DFT-r2SCAN run on ScTiN2 in P63/mmc finished: cell volume per atom = 10.4 Å^3/atom